First-principles data

compound  case  functional  remark  electron work function [eV]  ΔWF vs. unmodified surface [eV]
H adsorbed on clean Pd(111), coverage 22.9 nm⁻²  periodic surface cell, 0.79 nm² in area  r²SCAN+rVV10  its electronic state is in doubt; r2SCAN+rVV10's magnetism here may be an artefact; this method missed its lab check on level shifts  5.47  0.21